First-principles data

compound & space group & theory & density of states within about 0.4 eV of the Fermi level [states/eV per atom] \\
\hline
LiPd3 & Pm-3m & PBE & 0.850 \\